Simulation summary

r2SCAN on HSE06 geometries run on quartz-type GeO2, N-Hf pair (N_O–Hf_Ge), charge state +1, total spin 1, approximate point group C1 finished: N↑ − N↓ summed over all Ge atoms = 0.00 electrons, N↑ − N↓ summed over all Hf atoms = -0.02 electrons, N↑ − N↓ summed over all N atoms = 1.85 electrons, N↑ − N↓ summed over all O atoms = 0.17 electrons
HSE06 run on diamond-cubic Ge (space group Fd-3m), Hg on Ge's site, at the measured lattice, charge 0, spin 1, about C3v symmetry (remark: the ground state is unsure; probably depends on the cell's size; sensitive to the k-mesh) finished: N↑ − N↓ summed over all Ge atoms = 1.80 electrons, N↑ − N↓ summed over all Hg atoms = 0.20 electrons